Simulation summary

Q: What does r²SCAN give for Zr2Ag3 (P4/nmm)?
A: The ρλ product along the least favorable axis is 56.3 ×10⁻¹⁶ Ω m².

Task: estimate the r²SCAN result for BiPtSe (No. 198).
Answer: Bi 6s contribution to N(EF) in states per eV per Bi atom 0.097, Bi 6p contribution to N(EF) in states per eV per Bi atom 0.22, Pt 5d contribution to N(EF) in states per eV per Pt atom 0.54 and Se 4p contribution to N(EF) in states per eV per Se atom 0.47

Task: estimate the r²SCAN result for V12MnGe3 (No. 47).
Answer: electron occupation of the 3d subshell per vanadium atom 4.0, occupied V 3d band center relative to the Fermi level -1.63 eV, electron occupation of the 3d subshell per manganese atom 5.8, occupied Mn 3d band center relative to the Fermi level -2.29 eV, electron occupation of the 4s subshell per germanium atom 1.3 and occupied Ge 4s band center relative to the Fermi level -9.74 eV

Q: What does r²SCAN give for NiCo2FeSe6 (No. 146)?
A: The NN Co–Se separation is 2.36 Å, the NN Ni–Se separation is 2.40 Å and the NN Fe–Se separation is 2.42 Å.

Q: What does r²SCAN give for La2Pd2Sn (No. 127)?
A: The atomic volume is 24.8 Å3/atom.

Task: estimate the r²SCAN result for CaY12Co6 (No. 204).
Answer: site-projected magnetic moment of Ca 0.08 μ_B, site-projected magnetic moment of Y -0.12 μ_B and site-projected magnetic moment of Co 0.97 μ_B

Q: What does r²SCAN+rVV10 give for Bi2AlSe2BrCl4 (No. 2)?
A: The effective electron mass in the b direction is 0.14 m₀, the electron effective mass at 11° from the normal to the bc plane is 0.27 m₀ and the electron effective mass perpendicular to the ab plane is 9.2 m₀.

Task: estimate the r²SCAN shifted to the HSE06 gap result for Na2Cu(NO3)4 (P21/c).
Answer: photon energy hν at the 1 per micron onset of direct absorption 4.88 eV, calculated offset of the absorption onset above the band gap 0.85 eV, photon energy hν at the 10 per micron onset of direct absorption 4.92 eV, direct optical absorption coefficient α at λ = 589 nm 0.00 per μm and η_max of an ideal 0.5 μm thick solar cell (direct transitions only) 0.0 %

Q: What does r²SCAN give for ZrRu2RhB (No. 123)?
A: The L* value is 75, the colour parameter a* is 2, the b* value is -7 and the CIELAB chroma C* is 8.

Q: What does r²SCAN+rVV10 give for CsSr2PaS5 (Immm)?
A: The ΔEf is -2.07 eV per atom.

Q: What does r²SCAN give for Y4ZnN3 (No. 194) (remark: metallic, and in good metals electrons carry most of the heat)?
A: The K/μ is 1.67, the vl is 5.95 km s⁻¹, the shear wave velocity is 3.43 km s⁻¹, the mean sound speed is 3.81 km s⁻¹, the Debye temperature θD is 440 K and the minimum lattice thermal conductivity is 1.1 W/m·K.

Q: What does r²SCAN give for Y3Ag2In4 (No. 12)?
A: The atomic volume is 24.2 Å3/atom.

Task: estimate the r²SCAN+rVV10 shifted to the HSE06 gap result for KSrYCl6 (P-31c).
Answer: n∞ 1.63, electronic dielectric constant 2.65, RI at 589 nm 1.65, birefringence Δn at long wavelengths 0.020, birefringence (λ = 589 nm) 0.021 and Abbe value 44

Task: estimate the r²SCAN+U result for CaNi2O4 (No. 13).
Answer: VB effective density of states at room temperature 2.9e+20 cm⁻³, ΔE to next VB (same spin) 0.00 eV and separation of the valence-band edges of the two spin channels 0.09 eV

Q: What does r²SCAN+U give for Cr2Ti7O17 (No. 2)?
A: The B0 is 212 GPa.

Q: What does r²SCAN give for Mg3NiAu4 (P4/mmm)?
A: The elastic tensor component C11 is 118 GPa, the elastic tensor component C12 is 105 GPa, the elastic tensor component C13 is 99.0 GPa, the elastic tensor component C33 is 121 GPa, the elastic tensor component C44 is 63.7 GPa and the elastic tensor component C66 is 64.5 GPa.